Calculated properties

Calculations on Sr3V2O6 in I4/mmm with DFT-r2SCAN yield an E_form of -2.88 eV per atom.
With rev-vdW-DF2, we obtain for Ba3Pd3Zn3CdSi2 in Cm (remark: doubtful: it includes the strain energy of another functional's geometry) an E_form of -0.44 eV per atom.
With AM05, we obtain for Ta2Pt3 in I4/mmm an E_form of -0.59 eV per atom.
Calculations on Cs2Au2TiS4 in C222 with PET-MAD-S 1.6 (machine-learned potential) yield an E_form of -1.11 eV per atom.
Calculations on VMoSiGe3 in Cm with PET-OMat-S (machine-learned potential) yield an E_form of -0.19 eV per atom.
Calculations on Mg3HgO4 in P4/mmm with DFT (LDA) (remark: doubtful: it includes the strain energy of another functional's geometry) yield an E_form of -2.24 eV per atom.
With DFT-PBEsol, we obtain for Lu2Rh2Sb in Immm an E_form of -0.87 eV per atom.
Calculations on L12 Pt3Pb with DFT-HSE06 yield an E_form of -0.26 eV per atom.